DFT results

r2SCAN+rVV10 gives Ba<sub>3</sub>Cu<sub>2</sub>Si<sub>4</sub> (P-62m, No. 189) a density of 4.83 g cm⁻³, an energy above the lowest-energy combination of other phases of 25 meV per atom, a cohesive energy (E<sub>coh</sub>) of 4.25 eV/atom and a density of states at the Fermi level of 0.59 per eV per atom.